Computed values

In experiments on ZrO2 (tetragonal, P42/nmc), the mean surface energy is 0.9 J/m² (powder, nanostructure, surface enthalpy, nanocrystalline, area from XRD crystallite size, oxide melt solution calorimetry). With PBEsol, we obtain for the (100) tetragonal zirconium oxide surface (slab thickness = 5.4 Å) a surface energy of 1.76 J m⁻².
Calculations on the (11-20) wurtzite cadmium(II) sulfide surface (#186) (slab thickness = 6.2 Å) with PBEsol yield a surface energy of 0.42 J m⁻².
With WC, we obtain for the (10-10) Mg2Zn surface (#189) (slab thickness = 4.6 Å) (remark: doubtful: it includes the strain energy of another functional's geometry) a surface energy of 1.04 J m⁻².
With PBE, we obtain for the (110) pyrite-type copper diselenide surface (slab thickness = 4.4 Å) a surface energy of 0.25 J m⁻².
Calculations on the (001) C49 titanium disilicide surface (#63) (slab thickness = 7.2 Å) with PBEsol (remark: doubtful: it includes the strain energy of another functional's geometry) yield a surface energy of 1.94 J m⁻².
Measurements on the (110) surface of InP (F-43m) find a surface energy of 0.86 J/m² ((110) face, fracture surface energy). With MACE-MPA-0+D3(BJ) (machine-learned potential), we obtain for the (110) surface of indium(III) phosphide (InP) (slab thickness = 8.4 Å) a surface energy of 0.76 J m⁻².
Calculations on the (10-10) surface of wurtzite HgS (P63mc) (11.0 Å film) with PET-MAD-S 1.6 (machine-learned potential) yield a surface energy of 0.21 J m⁻².
Calculations on the (001) surface of α-MoSi2 (I4/mmm) (11.8 Å film) with PBE yield a surface energy of 2.32 J m⁻².